r2SCAN+rVV10 gives Mo(CO)6 adsorbed on amorphous SiO2 with 4.1 Si-CH3 per nm² (coverage 0.69 per nm², intact) (remark: one small patch, and a learned potential made the glass) a d_min(O_ads···Si_surf), nonbonded of 3.50 Å and a maximum change in Mo–C bond length upon adsorption of 0.011 Å.